| crystal | system | theory | result |
|---|---|---|---|
| aqueous [Te(C6H5O7)(OH)4]⁻ | octahedral, singlet, ligand bound by 1 alcohol O and 1 carboxyl O, protonated at carboxyl O; ligand, in any protonation state: citrate | ωB97M-V/SMD//B3LYP-D4 with no outer waters | intrinsic atomic orbital (IAO) charge of the Te atom 2.81 e; intrinsic atomic orbital charge on the citrate ligand -1.94 e; ⟨q_IAO⟩ of the OH ligands -0.47 e; partial charge on the most positive H atom from intrinsic atomic orbital analysis 0.422 e |
| [Te(OH)6] dissolved in water | octahedral coordination, spin singlet | ωB97M-V/SMD//B3LYP-D4 with no outer waters | intrinsic atomic orbital (IAO) charge of the Te atom 2.83 e; ⟨q_IAO⟩ of the OH ligands -0.47 e; partial charge on the most positive H atom from intrinsic atomic orbital analysis 0.418 e |
| aqueous [TeO(C6H4O2)(OH)3]⁻ ion | octahedral, singlet, ligand bound by 2 phenolic O; ligand, in any protonation state: catecholate | ωB97M-V/SMD//B3LYP-D4 with no outer waters | intrinsic atomic orbital (IAO) charge of the Te atom 2.76 e; intrinsic atomic orbital charge on the catecholate ligand -1.11 e; ⟨q_IAO⟩ of the OH ligands -0.50 e; O(oxo) IAO charge -1.14 e; partial charge on the most positive H atom from intrinsic atomic orbital analysis 0.410 e |
| aqueous [TeO(HO2)3(OH)2]⁻ ion | octahedral, singlet, ligand bound by 3 O, protonated at O ×3; ligand, in any protonation state: peroxide | ωB97M-V/SMD//B3LYP-D4 with no outer waters | intrinsic atomic orbital (IAO) charge of the Te atom 2.68 e; avg. IAO charge on a bound HO2 ligand -0.54 e; ⟨q_IAO⟩ of the OH ligands -0.49 e; O(oxo) IAO charge -1.09 e; partial charge on the most positive H atom from intrinsic atomic orbital analysis 0.423 e |